First-principles data

In-Zn-O in the amorphous phase (In:Zn at. ratio 2:1), O atom (neighbours Zn at 1.93 Å (which has 4 O), Zn at 1.96 Å (5 O), In at 2.01 Å (5 O), Zn at 2.07 Å (5 O)), pristine structure from quench run 2, 1 eV line broadening, absolute energy scale set by the measured peak of ZnO
functional: r2SCAN with a full core hole
remark: not checked against measurements; a learned potential made the glass
peak cross-section of the O K-edge absorption (1st of 3 peaks): 1.00 Mb
peak cross-section of the O K-edge absorption (2nd of 3 peaks): 0.83 Mb
peak cross-section of the O K-edge absorption (3rd of 3 peaks): 0.42 Mb

amorphous In-Ga oxide (In:Ga = 1:5), O atom (neighbours Ga at 1.82 Å (which has 4 O), Ga at 1.88 Å (4 O), Ga at 2.04 Å (4 O); 2.3 Å from the defect) at an O vacancy (charge 0; the missing O was bonded to 3 Ga; nearest metals Ga at 1.5 Å, Ga at 1.6 Å, Ga at 2.2 Å, Ga at 3.5 Å and Ga at 3.9 Å), 1 eV broadening, energy scale calibrated to ZnO's measured peak
functional: r2SCAN with a full core hole
remark: not checked against measurements; a learned potential made the glass
peak cross-section of the O K-edge absorption (1st of 4 peaks): 1.04 Mb
peak cross-section of the O K-edge absorption (2nd of 4 peaks): 1.01 Mb
peak cross-section of the O K-edge absorption (3rd of 4 peaks): 0.78 Mb
peak cross-section of the O K-edge absorption (4th of 4 peaks): 0.36 Mb

amorphous oxide with a metal composition of In:Ga:Zn = 2:3:1, O atom (neighbours Zn at 1.92 Å (which has 4 O), Ga at 1.95 Å (4 O), In at 2.19 Å (5 O), In at 2.46 Å (6 O); 2.85 Å from the defect) at an O vacancy (charge 0; the missing O was bonded to 1 In and 2 Ga; nearest metals Ga at 1.6 Å, In at 1.7 Å, Ga at 2.2 Å, Zn at 2.9 Å and In at 3.1 Å), broadened by 1 eV, energy scale aligned to the experimental peak of ZnO
functional: r2SCAN with half a core hole
remark: not checked against measurements; a learned potential made the glass
peak cross-section of the O K-edge absorption (1st of 3 peaks): 1.36 Mb
peak cross-section of the O K-edge absorption (2nd of 3 peaks): 0.98 Mb
peak cross-section of the O K-edge absorption (3rd of 3 peaks): 0.89 Mb

amorphous InGaZnO4 (cooled at 3 K/ps), O atom (of a hydroxyl; neighbours Ga at 1.88 Å (which has 4 O), Zn at 2.09 Å (4 O), Zn at 2.39 Å (4 O); H at 0.974 Å; 0.97 Å from the defect) at interstitial H (charge +1; as a hydroxyl; nearest metals Zn at 2.6 Å, Ga at 2.6 Å, Zn at 2.7 Å, In at 2.8 Å and In at 3.2 Å), 1 eV broadening, energy scale calibrated to ZnO's measured peak
functional: r2SCAN with half a core hole
remark: not checked against measurements; a learned potential made the glass; includes a lasting rearrangement of the glass
peak cross-section of the O K-edge absorption (1st of 2 peaks): 1.08 Mb
peak cross-section of the O K-edge absorption (2nd of 2 peaks): 1.22 Mb

In-Zn-O in the amorphous phase (In:Zn at. ratio 1:2), O atom (of a hydroxyl; neighbours Zn at 1.99 Å (which has 4 O), Zn at 2.13 Å (4 O), In at 2.29 Å (6 O); H at 0.989 Å; 0.99 Å from the defect) at interstitial H (charge +1; as a hydroxyl; nearest metals Zn at 2.5 Å, Zn at 2.5 Å, In at 2.7 Å, In at 2.9 Å and Zn at 3.1 Å), broadened by 1 eV, energy scale aligned to the experimental peak of ZnO
functional: r2SCAN with half a core hole
remark: not checked against measurements; a learned potential made the glass; includes a lasting rearrangement of the glass
peak cross-section of the O K-edge absorption (1st of 3 peaks): 0.82 Mb
peak cross-section of the O K-edge absorption (2nd of 3 peaks): 1.36 Mb
peak cross-section of the O K-edge absorption (3rd of 3 peaks): 0.54 Mb

Ga-Zn-O in the amorphous phase (Ga:Zn at. ratio 2:1), O atom (neighbours Ga at 1.87 Å (which has 4 O), Ga at 1.87 Å (4 O), Zn at 1.92 Å (4 O); 3.9 Å from the defect) at an O vacancy (charge 0; the missing O was bonded to 3 Ga; nearest metals Ga at 1.4 Å, Ga at 2.2 Å, Ga at 2.8 Å, Zn at 3.3 Å and Ga at 3.3 Å), broadened by 1 eV, energy scale aligned to the experimental peak of ZnO
functional: r2SCAN with a full core hole
remark: not checked against measurements; a learned potential made the glass
peak cross-section of the O K-edge absorption (1st of 3 peaks): 1.26 Mb
peak cross-section of the O K-edge absorption (2nd of 3 peaks): 0.81 Mb
peak cross-section of the O K-edge absorption (3rd of 3 peaks): 0.67 Mb

amorphous In-Ga oxide (In:Ga = 2:1), mean spectrum of 8 random O atoms, defect-free, quenched sample 4, 1 eV broadening, energy scale calibrated to ZnO's measured peak
functional: r2SCAN with half a core hole
remark: not checked against measurements; a learned potential made the glass
peak cross-section of the O K-edge absorption (1st of 2 peaks): 0.96 Mb
peak cross-section of the O K-edge absorption (2nd of 2 peaks): 0.99 Mb

In-Zn-O in the amorphous phase (In:Zn at. ratio 1:1), O atom (neighbours Zn at 2.04 Å (which has 4 O), Zn at 2.05 Å (4 O), Zn at 2.07 Å (4 O), In at 2.07 Å (4 O); 2.31 Å from the defect) at an O vacancy (charge +2; the missing O was bonded to 2 In and 2 Zn; nearest metals In at 2.1 Å, In at 2.2 Å, Zn at 2.4 Å, Zn at 2.7 Å and Zn at 3.3 Å), broadened by 1 eV, energy scale aligned to the experimental peak of ZnO
functional: r2SCAN with half a core hole
remark: not checked against measurements; a learned potential made the glass
peak cross-section of the O K-edge absorption (1st of 3 peaks): 1.15 Mb
peak cross-section of the O K-edge absorption (2nd of 3 peaks): 0.86 Mb
peak cross-section of the O K-edge absorption (3rd of 3 peaks): 0.49 Mb

amorphous In-Ga-Zn oxide (In:Ga:Zn = 2:1:3), O atom (neighbours Ga at 1.85 Å (which has 4 O), Zn at 1.87 Å (4 O), In at 2.21 Å (5 O)), defect-free, quenched sample 1, 1 eV broadening, energy scale calibrated to ZnO's measured peak
functional: r2SCAN with half a core hole
remark: not checked against measurements; a learned potential made the glass
peak cross-section of the O K-edge absorption (1st of 3 peaks): 0.85 Mb
peak cross-section of the O K-edge absorption (2nd of 3 peaks): 1.05 Mb
peak cross-section of the O K-edge absorption (3rd of 3 peaks): 0.93 Mb

amorphous In-Zn oxide (In:Zn = 1:5), O atom (neighbours Zn at 1.91 Å (which has 4 O), Zn at 1.99 Å (5 O), In at 2.16 Å (6 O), In at 2.28 Å (5 O)), defect-free, quenched sample 5, 1 eV broadening, energy scale calibrated to ZnO's measured peak
functional: LAK with a full core hole on r2SCAN geometries
remark: not checked against measurements; a learned potential made the glass
peak cross-section of the O K-edge absorption (1st of 3 peaks): 1.03 Mb
peak cross-section of the O K-edge absorption (2nd of 3 peaks): 0.62 Mb
peak cross-section of the O K-edge absorption (3rd of 3 peaks): 0.47 Mb